Calculated properties

| crystal | symmetry | system | method | ΔM_tot of the cell on adding one Zn atom [Bohr magnetons] |
|---|---|---|---|---|
| Ga2SiTe | No. 122 | Zn at an interstitial site (Zn_{i}) | r2SCAN+rVV10 | 0.00 |
| LaPd2Al10 | No. 69 | Zn at an interstitial site (Zn_{i}) | r2SCAN | 0.00 |
| Ni7B3 | No. 186 | Zn at an interstitial site (Zn_{i}) | r2SCAN | 0.00 |
| Nb3SiC | No. 63 | Zn at an interstitial site (Zn_{i}) | r2SCAN | 0.00 |
| Fe4AlSi3 | No. 123 | Zn at an interstitial site (Zn_{i}) | r2SCAN | 2.82 |
| Cu8Si | No. 139 | Zn at an interstitial site (Zn_{i}) | r2SCAN | 0.00 |
| Co3Pt5 | No. 65 | Zn at an interstitial site (Zn_{i}) | r2SCAN | -0.24 |
| Cu5Ge2 | Cmcm | interstitial Zn | r2SCAN | 0.00 |